{"formula": "rhombohedral Mg2CdZnO4", "sg": "#160", "xc": "rVV10", "theoretical minimum direct band gap [eV]": 1.278}
{"formula": "orthorhombic ScTiB4", "sg": "#71", "xc": "r2SCAN+SOC", "formation energy [eV atom⁻¹]": -1.00}
{"formula": "tetragonal TiRh2Li", "sg": "#123", "case": "fixed TiRh2Zn cell", "xc": "r2SCAN", "room-temperature resistivity [μΩ·cm]": 7.3}
{"formula": "cubic MgZn3Se4", "sg": "#215", "case": "fixed MgZn3S4 cell", "xc": "HISS+SOC", "theoretical minimum direct band gap [eV]": 3.660}
{"formula": "trigonal Cd2Hg2SSe3", "sg": "#156", "xc": "Stillinger-Weber (force field)", "remark": "without LO-TO splitting", "highest Γ-point phonon frequency [1/cm]": 341}
{"formula": "trigonal Na6OTe2", "sg": "#164", "xc": "PBEsol", "electron band mass [m0]": 0.18}
{"formula": "Sr2Au3Ga", "sg": "Pmm2", "xc": "PBEsol", "K0 [GPa]": 57}
{"formula": "tetragonal Li2MgZnAs2", "sg": "#115", "xc": "LDA+SOC", "remark": "doubtful", "electron band mass [m0]": 0.51}
{"formula": "orthorhombic Cu2CdSnTe2S2", "sg": "#42", "xc": "r2SCAN+D3(BJ)", "formation energy [eV atom⁻¹]": -0.36}
{"formula": "InGaAl2Sb4", "sg": "P3m1", "xc": "PBEsol", "lowest zone-center optical phonon frequency (negative if imaginary) [1/cm]": 30.50, "lattice thermal conductivity (κxx + κyy + κzz)/3 at 300 K [W m⁻¹ K⁻¹]": 11.72, "κph(300 K) perpendicular to the c axis [W m⁻¹ K⁻¹]": 13.22, "c-axis lattice thermal conductivity at 300 K [W m⁻¹ K⁻¹]": 8.722, "mean phonon thermal conductivity κph at 300 K, excluding phonon-isotope scattering [W m⁻¹ K⁻¹]": 11.85}
{"formula": "triclinic NaGaGeSeS3", "sg": "#1", "xc": "PBEsol", "lowest zone-center optical phonon frequency (negative if imaginary) [1/cm]": 62.66, "mean electronic dielectric constant ε∞": 5.283, "directionally averaged long-wavelength refractive index": 2.298}
{"formula": "orthorhombic K4PdPtH4", "sg": "#65", "xc": "PBEsol", "G_VRH [GPa]": 10.80, "E_Hill [GPa]": 27.34, "Poisson's ratio from the Hill-averaged bulk and shear moduli": 0.266, "isotropic aggregate VP [km s⁻¹]": 2.970, "transverse sound velocity vt of the polycrystalline aggregate [km s⁻¹]": 1.677}
{"formula": "monoclinic TiNbRu4Rh2Al4", "sg": "#12", "xc": "PBEsol", "isotropic aggregate VP [km s⁻¹]": 6.643, "transverse sound velocity vt of the polycrystalline aggregate [km s⁻¹]": 3.656, "Debye characteristic temperature from elastic data [K]": 506.2}
{"formula": "graphite (C)", "sg": "#194", "case": "starting from the P63/mmc structure", "xc": "GFN1-xTB (tight binding)", "total energy with respect to the diamond structure [meV/atom]": 212.2}
{"formula": "cubic PdAl2", "sg": "#225", "case": "(001) biaxial strain, ε∥ = +3.6%, ε⊥ = 0", "xc": "PBEsol", "remark": "without LO-TO splitting", "highest Γ-point phonon frequency [1/cm]": 267}
{"formula": "monoclinic SrAl2O4", "sg": "#11", "xc": "r2SCAN+rVV10", "electron band mass [m0]": 1.18}
{"formula": "Al4SiGe3P4", "sg": "Cm", "case": "-2% biaxial strain in the (001) plane", "xc": "r2SCAN", "a-axis lattice constant [Å]": 19.05, "unit cell dimension b [Å]": 3.824, "c [Å]": 6.825, "density [g/cm³]": 3.213, "mean nearest-neighbour distance [Å]": 2.347, "shortest Al–neighbor distance in the first coordination shell [Å]": 2.335}
{"formula": "tetragonal Cs4TlI4Cl", "sg": "#79", "case": "-0.8% [100] uniaxial strain", "xc": "PET-OMAD-S (machine-learned potential)", "atomic volume [Å^3/atom]": 50.2}
{"formula": "tetragonal Cu3Si", "sg": "#123", "xc": "PBEsol", "product of resistivity and electron mean free path in the ab plane [10⁻¹⁶ Ω m²]": 7.957, "ρ0 × λ (∥ c) [10⁻¹⁶ Ω m²]": 11.34}
{"formula": "tetragonal W2Ni", "sg": "#140", "xc": "RPA@r2SCAN", "formation energy [eV atom⁻¹]": 0.14}
{"formula": "tetragonal FeCd2Ag", "sg": "#123", "case": "under biaxial strain of +3% in the (001) plane", "xc": "HSE06", "density of states within about 0.2 eV of the Fermi energy [states/eV per atom]": 0.331, "spin polarization ratio near the Fermi energy [%]": -35.16, "maximum atom-resolved spin moment [μB]": 3.429}
{"formula": "monoclinic SrP4", "sg": "#14", "xc": "r2SCAN+D4", "formation energy [eV atom⁻¹]": -0.57}
{"formula": "CdSc4Zr", "sg": "P4/mmm", "xc": "SCAN+rVV10", "density of states within about 0.4 eV of the Fermi energy [states/eV per atom]": 1.322}
{"formula": "rhombohedral CdHg3STe3", "sg": "#160", "xc": "PBEsol", "remark": "without LO-TO splitting", "highest Γ-point phonon frequency [1/cm]": 243}